DFT results

| compound | space group | case | functional | remark | result |
|---|---|---|---|---|---|
| CaSn2Se3 | P-3m1 | - | r2SCAN meta-GGA | - | hole effective mass m_h* harmonically averaged over directions 0.170 mₑ |
| HgCu2SbSe2S2 | Cm | 2 + 2 superlattice | GGA-PBEsol | doubtful: the average over energy may be far from the value at the Fermi level itself, and can even change the other way | electronic density of states near the Fermi level (within about 0.4 eV) 0.343 states/eV per atom |
| Sn3Se | Pmm2 | - | HSE06 hybrid DFT | - | calculated bandgap 0.00 eV |
| BaCaCuZn4Ge3 | Pmm2 | 1 + 1 superlattice | r2SCAN meta-GGA | - | ΔH_f -0.35 eV per atom |
| Zr2Mn2Co2SnPb | P-4m2 | 1 + 1 superlattice | PET-OMat-S (machine-learned potential) | not the ground state | V/N 15.8 Å³ per atom |
| AuAlSn | P42/mmc | 1 + 1 superlattice | WC | - | V/N 22.0 Å³ per atom |
| CeAuSi | P63mc | - | r2SCAN meta-GGA | - | maximum local spin moment 0.683 Bohr magnetons |
| HfSnS4 | C2/m | - | r2SCAN+D3(BJ) | - | ΔH_f -1.18 eV per atom |
| MgMnMo2O8 | P2 | 1 + 1 superlattice | GGA-PBEsol | - | hole effective mass m_h* harmonically averaged over directions 0.910 mₑ; maximum local spin moment 4.111 Bohr magnetons |
| BaCaZrPbO6 | Cm | 1 + 1 superlattice | GGA-PBEsol | - | calculated bandgap 2.16 eV |
| Au3InSb2 | I4/mmm | - | r2SCAN meta-GGA | - | electronic density of states near the Fermi level (within about 0.4 eV) 0.396 states/eV per atom |
| TaWAs2 | P21/c | 2 + 2 superlattice | PET-OMat-S (machine-learned potential) | - | ΔH_f -0.21 eV per atom |